m-HfO₂ (111) slab in vacuum (P21/c, 2 cation layers), bare by r2SCAN+rVV10 (remark: not checked against measurements) -> distance between cation planes 1 and 2, counting inward from the surface (average of top and bottom faces) 2.776 Å
(100)-oriented freestanding β-Ga₂O₃ (C2/m) film 6 cation layers thick, indexed on a 12.2 × 3.0 × 5.8 Å cell, in-plane lattice relaxed, with areas as cut, bare by r2SCAN+rVV10 (remark: not checked against measurements) -> distance between cation planes 1 and 2, counting inward from the surface (average of top and bottom faces) 2.990 Å, distance between cation planes 2 and 3, counting inward from the surface (average of top and bottom faces) 2.984 Å, distance between cation planes 3 and 4, counting inward from the surface (average of top and bottom faces) 2.993 Å
slab model of the orthorhombic Pca21 ZrO₂ (011) surface (free-standing, 8 cation layers), polar axis c, at +1.5% biaxial strain, with 1 × (OH⁻ added on the positive face and H⁺ added on the negative face) per 39 Å² cell by r2SCAN+rVV10 (remark: not checked against measurements) -> interplanar spacing of cation planes 1 and 2, indexed from the surface the polarization points toward 1.356 Å, interplanar spacing of cation planes 2 and 3, indexed from the surface the polarization points toward 1.984 Å, interplanar spacing of cation planes 3 and 4, indexed from the surface the polarization points toward 1.701 Å, interplanar spacing of cation planes 4 and 5, indexed from the surface the polarization points toward 1.835 Å, interplanar spacing of cation planes 5 and 6, indexed from the surface the polarization points toward 1.713 Å, interplanar spacing of cation planes 6 and 7, indexed from the surface the polarization points toward 1.879 Å
unsupported (112) thin film of I41/amd anatase TiO₂ with a thickness of 4 metal-atom layers, bare by r2SCAN+rVV10 (remark: not checked against measurements) -> distance between cation planes 1 and 2, counting inward from the surface (average of top and bottom faces) 2.271 Å, distance between cation planes 2 and 3, counting inward from the surface (average of top and bottom faces) 2.317 Å
a free-standing (011) film of 8 cation layers cut from polar orthorhombic (Pca21) Hf0.5Zr0.5O2, polar axis c, Hf and Zr in alternate planes, at +1.5% biaxial strain, bare, faces named by its polarization as cut by r2SCAN+rVV10 (remark: not checked against measurements; the film left that phase as it relaxed, and what it became depends on the search) -> interplanar spacing of cation planes 1 and 2, indexed from the surface the polarization points toward 1.079 Å, interplanar spacing of cation planes 2 and 3, indexed from the surface the polarization points toward 2.517 Å, interplanar spacing of cation planes 3 and 4, indexed from the surface the polarization points toward 1.218 Å, interplanar spacing of cation planes 4 and 5, indexed from the surface the polarization points toward 2.430 Å, interplanar spacing of cation planes 5 and 6, indexed from the surface the polarization points toward 1.218 Å, interplanar spacing of cation planes 6 and 7, indexed from the surface the polarization points toward 2.518 Å
isolated slab of 6 cation layers cleaved from bulk rutile SnO₂ (P42/mnm) along the (100) plane, at +2% biaxial strain, bare by r2SCAN+rVV10 (remark: not checked against measurements) -> distance between cation planes 1 and 2, counting inward from the surface (average of top and bottom faces) 2.353 Å, distance between cation planes 2 and 3, counting inward from the surface (average of top and bottom faces) 2.315 Å, distance between cation planes 3 and 4, counting inward from the surface (average of top and bottom faces) 2.317 Å
(0001) slab in vacuum with 4 cation layers cleaved from bulk wurtzite AlN (space group P6_3mc), bare, faces named by its polarization as cut by r2SCAN+rVV10 (remark: not checked against measurements; the film left that phase as it relaxed, and what it became depends on the search) -> interplanar spacing of cation planes 1 and 2, indexed from the surface the polarization points toward 2.113 Å, interplanar spacing of cation planes 2 and 3, indexed from the surface the polarization points toward 2.211 Å, interplanar spacing of cation planes 3 and 4, indexed from the surface the polarization points toward 2.113 Å
free-standing (110) film of 8 cation layers cut from zinc blende (F-43m) ZnO, indexed on a 4.5 × 4.5 × 4.5 Å cell, bare by r2SCAN+rVV10 (remark: not checked against measurements) -> distance between cation planes 1 and 2, counting inward from the surface (average of top and bottom faces) 1.323 Å, distance between cation planes 2 and 3, counting inward from the surface (average of top and bottom faces) 1.685 Å, distance between cation planes 3 and 4, counting inward from the surface (average of top and bottom faces) 1.570 Å, distance between cation planes 4 and 5, counting inward from the surface (average of top and bottom faces) 1.637 Å
isolated slab of 4 cation layers cleaved from bulk rutile GeO₂ (P42/mnm) along the (110) plane, in-plane lattice relaxed, with areas as cut, bare by r2SCAN+rVV10 (remark: not checked against measurements) -> distance between cation planes 1 and 2, counting inward from the surface (average of top and bottom faces) 3.146 Å, distance between cation planes 2 and 3, counting inward from the surface (average of top and bottom faces) 3.162 Å
unsupported 8-cation-layer slab model of the (011̄2) surface of α-Al₂O₃ (corundum, R3̄c), indexed on a 4.8 × 4.8 × 13.0 Å cell, bare by r2SCAN+rVV10 (remark: not checked against measurements) -> distance between cation planes 1 and 2, counting inward from the surface (average of top and bottom faces) 1.277 Å, distance between cation planes 2 and 3, counting inward from the surface (average of top and bottom faces) 2.116 Å, distance between cation planes 3 and 4, counting inward from the surface (average of top and bottom faces) 1.402 Å, distance between cation planes 4 and 5, counting inward from the surface (average of top and bottom faces) 2.060 Å